First-principles data

Calculations on HfIrCu (Cmcm) with PET-OMAD-S (machine-learned potential) yield a cell volume per atom of 15.8 Å³ per atom.
With vdW-DF, we obtain for monoclinic barium tungsten oxide Ba3WO6 (#12) an enthalpy of formation of -3.08 eV per atom.